DFT (r2SCAN) run on MgCoZn2 [I4/mmm, tetragonal] finished: resistivity–mean free path product along the worst axis = 25.7 ×10⁻¹⁶ Ω m², transport spin polarisation = 92 %
DFT (r2SCAN) run on Sc2Mn2Ni15 [R-3m, rhombohedral] finished: resistivity–mean free path product along the worst axis = 15.8 ×10⁻¹⁶ Ω m², transport spin polarisation = 42 %